## ordered Ge0.75Sn0.125Si0.125 (Pm)
PBEsol results
mass per unit volume: 5.071 g/cm^3
average nearest-neighbor distance: 2.463 Å
unit cell dimension a: 6.689 Å
lattice constant b: 4.050 Å
unit cell dimension c: 7.041 Å
β (conventional cell): 90.01 °